Computed values

When a gallium–antimony defect pair (Ga(Ge)–Sb(Ge)) in germanium-I is calculated with HSE06 (remark: shallow levels aren't counted), the only stable defect charge is 0 e. We ran HSE06 on Cl on O's site next to F on O's site in wurtzite ZnO [P63mc] (remark: shallow levels aren't counted) and found that its only stable defect charge is 2 e. We ran HSE06 on a silicon substitutional on arsenic in ZB gallium(III) arsenide (remark: shallow levels aren't counted) and found that its only stable defect charge is -1 e.